Computed values

When SnMn2MgO6 in R3 is calculated with r2SCAN+U+rVV10, the bulk elastic modulus is 175 GPa.